Simulation summary

At the the study of a defect (r2SCAN+rVV10, against HSE06's band edges) level, the Pd_{Ag} defect in KAgMgSnO4 (P2_1/c, #14) shows a defect formation energy at mid-gap under the most favorable growth conditions of 1.95 eV.
At the the study of a defect (r2SCAN, against HSE06's band edges, with one trapped carrier's self-interaction removed) level, Al on Be's site in Na3Li3BeS4 (P63mc) shows a defect formation energy at mid-gap under the most favorable growth conditions of 0.12 eV.
According to the study of a defect (r2SCAN, against HSE06's band edges, with one trapped carrier's self-interaction removed), the Ba_{K} defect in K2AcF5 (potassium actinium fluoride) (Cmcm, #63) has a defect formation energy at mid-gap under the most favorable growth conditions of -2.21 eV.
According to the study of a defect (r2SCAN, against HSE06's band edges), the Ni_{Cu} defect in AgCuHgGeS4 (I-4, #82) has a defect formation energy at mid-gap under the most favorable growth conditions of 0.23 eV.
At the the study of a defect (r2SCAN, against HSE06's band edges, with one trapped carrier's self-interaction removed) level, the Na_{i} defect in orthorhombic perovskite bismuth indate (Pna2_1, #33) shows a defect formation energy at mid-gap under the most favorable growth conditions of 2.47 eV and a mid-gap formation enthalpy ΔH_f of the Na interstitial (Δμ_Na = 0 relative to the element) of 0.65 eV.
According to the study of a defect (r2SCAN+rVV10, against HSE06's band edges, with one trapped carrier's self-interaction removed), Li on Mg's site in Mg2Ga2Te2S3 (P-3m1) has a defect formation energy at mid-gap under the most favorable growth conditions of 0.88 eV.
According to the study of a defect (r2SCAN, against HSE06's band edges), the H_{i} defect in NaBC (P6_3/mmc, #194) has a defect formation energy at mid-gap under the most favorable growth conditions of 2.15 eV.
According to the study of a defect (r2SCAN, against HSE06's band edges), interstitial F in RaBaAlNbO6 (F-43m) has a defect formation energy at mid-gap under the most favorable growth conditions of 3.98 eV and a mid-gap formation enthalpy ΔH_f of the F interstitial (Δμ_F = 0 relative to the element) of 0.05 eV.
At the the study of a defect (r2SCAN, against HSE06's band edges) level, the N_{O} defect in TlIn(BO3)2 (R-3, #148) shows a defect formation energy at mid-gap under the most favorable growth conditions of 4.88 eV.
According to the study of a defect (r2SCAN, against HSE06's band edges), the Be_{Bi} defect in Sr2BiTaO6 (strontium bismuth tantalum oxide) (P2_1/c, #14) has a defect formation energy at mid-gap under the most favorable growth conditions of -0.01 eV.
At the the study of a defect (r2SCAN, against HSE06's band edges) level, the Mn_{Fe} defect in FeSi15H14 (P1, #1) shows a defect formation energy at mid-gap under the most favorable growth conditions of 0.04 eV.
According to the study of a defect (r2SCAN, against HSE06's band edges), the Ag_{i} defect in magnesium orthosilicate (Mg2SiO4) (Fd-3m, #227) has a defect formation energy at mid-gap under the most favorable growth conditions of 8.46 eV and a mid-gap formation enthalpy ΔH_f of the Ag interstitial (Δμ_Ag = 0 relative to the element) of 8.46 eV.
According to the study of a defect (r2SCAN+rVV10, against HSE06's band edges), the Cd_{In} defect in InGa2Te3 (indium gallium telluride) (C2/m, #12) has a defect formation energy at mid-gap under the most favorable growth conditions of 0.42 eV.
According to the study of a defect (r2SCAN+rVV10, against HSE06's band edges), the Zr_{Ta} defect in tantalum oxytriiodide (TaOI3) (C2/m, #12) has a defect formation energy at mid-gap under the most favorable growth conditions of 0.91 eV.
According to the study of a defect (r2SCAN, against HSE06's band edges), the N_{O} defect in rhombohedral double perovskite Ba2BiTaO6 has a defect formation energy at mid-gap under the most favorable growth conditions of 2.40 eV.
According to the study of a defect (r2SCAN+rVV10, against HSE06's band edges, with one trapped carrier's self-interaction removed), the Li_{Zn} defect in Zn3Se2S (Cmc2_1, #36) has a defect formation energy at mid-gap under the most favorable growth conditions of -0.15 eV.
At the the study of a defect (r2SCAN, against HSE06's band edges, with one trapped carrier's self-interaction removed) level, the Na_{i} defect in monoclinic bismuth titanate shows a defect formation energy at mid-gap under the most favorable growth conditions of 1.44 eV and a mid-gap formation enthalpy ΔH_f of the Na interstitial (Δμ_Na = 0 relative to the element) of -0.41 eV.
At the the study of a defect (r2SCAN+rVV10, against HSE06's band edges) level, the H_{i} defect in Be3B7N7Te3 (P-3, #147) shows a defect formation energy at mid-gap under the most favorable growth conditions of 1.74 eV.
At the the study of a defect (r2SCAN, against HSE06's band edges) level, interstitial H in CuBe2GaTe4 (I-4) shows a defect formation energy at mid-gap under the most favorable growth conditions of 2.08 eV.
At the the study of a defect (r2SCAN+rVV10, against HSE06's band edges) level, the H_{i} defect in InAl2Sb3 (indium aluminum antimonide) (P-4m2, #115) shows a defect formation energy at mid-gap under the most favorable growth conditions of 1.55 eV.
According to the study of a defect (r2SCAN, against HSE06's band edges), interstitial H in LiCu3SiSe4 (Pnma) has a defect formation energy at mid-gap under the most favorable growth conditions of 1.44 eV.
At the the study of a defect (r2SCAN, against HSE06's band edges, with one trapped carrier's self-interaction removed) level, the Na_{Sr} defect in ordered Ba0.5Sr0.5O (P4/mmm, #123) shows a defect formation energy at mid-gap under the most favorable growth conditions of -1.11 eV.
According to the study of a defect (r2SCAN, against HSE06's band edges, with one trapped carrier's self-interaction removed), the N_{Se} defect in BeInAl2AsSe3S (P1, #1) has a defect formation energy at mid-gap under the most favorable growth conditions of 2.12 eV.
According to the study of a defect (r2SCAN, against HSE06's band edges), the N_{O} defect in PbSi2O5 (P2_1/c, #14) has a defect formation energy at mid-gap under the most favorable growth conditions of 2.65 eV.
According to the study of a defect (r2SCAN, against HSE06's band edges), the Cu_{Mg} defect in ordered Mg0.75Cd0.25O (I4/mmm, #139) has a defect formation energy at mid-gap under the most favorable growth conditions of 0.34 eV.
At the the study of a defect (r2SCAN+rVV10, against HSE06's band edges, with one trapped carrier's self-interaction removed) level, the P_{S} defect in Mg7GeSe2S6 (Fm-3m, #225) shows a defect formation energy at mid-gap under the most favorable growth conditions of 0.96 eV.
At the the study of a defect (r2SCAN+rVV10, against HSE06's band edges) level, the H_{i} defect in CdBe4Te5 (cadmium beryllium telluride) (I-4m2, #119) shows a defect formation energy at mid-gap under the most favorable growth conditions of 1.59 eV.
At the the study of a defect (r2SCAN+rVV10, against HSE06's band edges) level, the H_{i} defect in sulvanite-type copper tantalum telluride shows a defect formation energy at mid-gap under the most favorable growth conditions of 1.77 eV and a formation energy of interstitial H⁺ with the Fermi level at the valence band maximum of 1.25 eV.
At the the study of a defect (r2SCAN, against HSE06's band edges) level, the Mg_{Al} defect in AlSiP (R3m, #160) shows a defect formation energy at mid-gap under the most favorable growth conditions of 0.46 eV.
According to the study of a defect (r2SCAN+rVV10, against HSE06's band edges, with one trapped carrier's self-interaction removed), the H_{i} defect in K5In4I9 (potassium indium iodide) (I4/mmm, #139) has a defect formation energy at mid-gap under the most favorable growth conditions of 1.55 eV.
According to the study of a defect (r2SCAN, against HSE06's band edges), the H_{i} defect in ZnBe3Te4 (zinc beryllium telluride) (Pmn2_1, #31) has a defect formation energy at mid-gap under the most favorable growth conditions of 1.62 eV.
At the the study of a defect (r2SCAN+rVV10, against HSE06's band edges) level, the P_{S} defect in As2S11 (P1, #1) shows a defect formation energy at mid-gap under the most favorable growth conditions of 1.59 eV.